Computed values

DFT-HSE06 gives tetragonal ScPd2Zn3 [P4mm, tetragonal] a heat of formation of -0.62 eV atom⁻¹.

DFT-HSE06 gives tetragonal ZrMo2CN2 [I4mm, tetragonal] (at the lattice parameters of ZrNb2CN2) a DOS near E_F (about ±0.2 eV) of 0.347 states/eV per atom.

DFT-PBEsol gives monoclinic Zn2Sb2O7 [C2/c, monoclinic] a static relative permittivity of 10.8.

DFT-r2SCAN gives orthorhombic diindium sulfide [Cmcm, orthorhombic] (-3% (001) biaxial strain) a calculated band gap E_g of 0.00 eV.